Calculated properties

Cu8SnGe [P422]; DFT-r2SCAN; V/N: 14.1 Å³ per atom
ScMn₄P₂ (001) [P4₂/mnm], slab thickness = 9.1 Å; DFT-PBEsol (remark: doubtful); γ_surf: 2.98 J/m2
CdI₂ [R-3m], two-dimensional crystal, 3-layer; r2SCAN+D3(BJ); hole effective mass mh* harmonically averaged over directions: 0.704 mₑ
HfNi₂B₂ (100) [I4/mmm], slab thickness = 8.5 Å; PET-OMat-S (machine-learned potential); γ_surf: 2.75 J/m2
Rb₃NaBe₂F₈ [P-3m1], neutral Rb vacancy defect (12-fold site), 28-atom host supercell, chemical potentials taken from the elemental phases; DFT-r2SCAN; E_form: 7.39 eV
Cs₃MnH₅ [I4/mcm], Ba atom occupying a Cs lattice site (8-fold site), substitution level 1/12; r2SCAN+rVV10; M_tot per cell: 19 Bohr magnetons; maximum local spin moment: 3.660 Bohr magnetons
CsMgTlF₄ [I4mm]; DFT (LDA); computed band-gap energy: 4.20 eV
Mo₂Ir₅Pt [Amm2], neutral Ir vacancy defect (site 2 of 3), 32-atom host supercell, chemical potentials taken from the elemental phases; DFT-r2SCAN; E_form: 1.92 eV
RbCdInIBr₅ [P1]; DFT-r2SCAN; CBM effective mass: 0.63 mₑ
HfZr₂MoN₄ [P3m1], Ti atom occupying a Hf lattice site, substitution level 1/4; DFT-r2SCAN; a-axis length: 3.074 Å; c-axis length: 11.02 Å; average distance from the dopant site to its 6 nearest neighbors: 2.230 Å; volume change per atom: -1.072 %
MnNiZn₆ [P4/mmm], neutral Zn vacancy defect (site 2 of 2), 32-atom host supercell, chemical potentials taken from the elemental phases; SevenNet-0 (machine-learned potential); E_form: 0.73 eV
Au₃Ge₂ (100) [P-1], slab thickness = 19.5 Å; DFT-r2SCAN; work function φ: 4.75 eV
TiNb5Al2C4 [P3m1], Zr substituting for Nb (site 2 of 5), 1 in 20; r2SCAN+D3(BJ); mean density of states in a window of roughly ±0.4 eV centred on EF: 0.316 states/eV per atom
PtTa2S4Se2 [C2/m], sheet, 1 layer; r2SCAN+D3(BJ); work function φ: 5.26 eV
BaHfP₂ [R-3m]; mTASK; computed band-gap energy: 0.00 eV
GaBP₂ [Pmc2₁], neutral B vacancy defect, 32-atom host supercell, chemical potentials taken from the elemental phases; DFT-PBEsol; E_form: 2.54 eV